Formula	System	Theory	Remark	Upward displacement of the In atom at 164.8 fs [angstrom]	Upward displacement of the In atom at 193.19 fs [angstrom]	Upward displacement of the In atom at 228.95 fs [angstrom]	Upward displacement of the In atom at 269.92 fs [angstrom]
bare In0.5Ga0.5As(110)	recoil ejection of In from the surface, kick 50° from the outward normal at a random open azimuth to the In atom, which has 3 In-As bonds to the surface and lies 0.71 Å below the highest atom, 1.46 nm² cell at 0 K, one trajectory after a recoil of 9.646 eV	r2SCAN molecular dynamics	may be off, as the trajectory didn't conserve energy well	3.52	4.01	4.53	5.02